GGA-PBEsol run on ordered Mg0.5Zn0.5GeO3 (space group R3, No. 146) finished: elastic constant C13 = 88.25 GPa, elastic constant C33 = 270.6 GPa, elastic constant C44 = 55.64 GPa, Poisson's ratio (Hill average) = 0.303, longitudinal speed of sound in a polycrystal = 7.148 km/s, transverse speed of sound in a polycrystal = 3.803 km/s
optB88-vdW run on Al3GaIn2P6 (space group P-4m2, No. 115), -3% (110) biaxial strain finished: hole mass (harmonic mean over directions) = 0.266 m_e
GGA-PBEsol run on Ga4Sb3As (space group P-43m) finished: volume = 27 Å³/atom
PBE+D3(BJ) run on WMoO4 (space group P-6m2) finished: formation energy = -1.9 eV/atom
GGA-PBEsol run on SnTiBa2O6 (space group P4/mmm, No. 123) (remark: doubtful: it includes the strain energy of another functional's geometry) finished: formation energy = -2.7 eV/atom
GGA-PBEsol run on WSiC2 (space group P-4m2, No. 115) finished: volume = 12 Å³/atom
CHGNet 0.3.0 (machine-learned potential) run on Cd2HgS2Se (space group P3m1, No. 156), shear strain of +1.5% between the [0001] and [11-20] directions finished: energy relative to the unstrained cell = 0.118 meV/atom, shear stress = 0.090 GPa
PET-OMAD-S+D3(BJ) (machine-learned potential) run on SrHfS3 (space group P4mm) finished: formation energy = -1.9 eV/atom